Computed values

Compound & Case & Functional & Remark & Minimum harmonic wavenumber among the band's modes [cm^-1] & Harmonic wavenumber of the highest mode in the band [cm^-1] & Harmonic wavenumber for polarization perpendicular to the surface [cm^-1] & ω_harm (E ∥ surface) [cm^-1] \\
\hline
(101) surface of α-cristobalite SiO2 with 4.9 Q³ silanols/nm² & band of the bend of OH bonded to Si (mixed with the Si-O stretch of OH bonded to Si; motion of the slab's own bonds; 4 modes per cell) at the reacting site after the step O-H* + SiMe3Cl → O-SiMe2Cl* + CH4, in-plane cell area of 1.6 nm² & r²SCAN+rVV10 & such values missed their lab check in r2SCAN+rVV10; the product may have lower forms & 859 & 904 & 901 & 880 \\